Computed values

r²SCAN gives Sc4Cu3Ga (R-3m) a V/N of 17.4 A^3/atom.
r²SCAN gives Y2Ti4Co3N3 (C2/c) a V/N of 13.2 A^3/atom.
r²SCAN gives Sr2LaNi4Ga2 (C2/m) a V/N of 20.6 A^3/atom.
r²SCAN predicts that AuSb(PO4)2 (C2/m) has a V/N of 15.0 A^3/atom.
r2SCAN+U gives FrCe(SO4)2 (P-3) a V/N of 19.4 A^3/atom.
r2SCAN+rVV10 gives K6TcAs4 (P63mc) a V/N of 32.8 A^3/atom.
r²SCAN predicts that Hf2MoAl (P4/mmm) has a V/N of 18.4 A^3/atom.
r2SCAN+rVV10 predicts that C24H34N2O10 (P-1) has a V/N of 8.6 A^3/atom.
r²SCAN gives YNiAs (P63/mmc) a V/N of 18.1 A^3/atom.
r2SCAN+U predicts that FrFeMo2O8 (P-3) has a V/N of 19.0 A^3/atom.
r2SCAN+rVV10 predicts that SrCeAs2 (P63/mmc) has a V/N of 28.4 A^3/atom.
r²SCAN predicts that CuAu2F8 (P21/c) has a V/N of 13.8 A^3/atom.